Compound & System & Functional & Remark & Arrhenius activation energy of molecular desorption (400 °C) [eV] & Log10 of the rate constant of molecular desorption in s⁻¹ (250 °C) & Log10 of the rate constant of molecular desorption in s⁻¹ (400 °C) & Log10 of the rate constant of molecular desorption in s⁻¹ (550 °C) \\
\hline
amorphous HfO₂ film surface with an areal OH density of 6.7/nm² & MoCl5 adsorbed on a full inhibitor layer of 3-hexyne (bound by hexyne + H* → C6H11*; 2.5 per nm²), 1.19 nm² cell & transition-state theory on HSE06-D3(BJ)//r2SCAN+rVV10 & not checked against measurements; one patch of a glass that a learned potential made; the adsorbed precursor is ionized, so this holds only at about one per cell; with estimated vibrations & 1.26 & 4.3 & 7.1 & 8.8 \\